DFT results

SCAN run on AuPt₆Fe (P4/mmm) finished: net spin moment = 0.61 μB per atom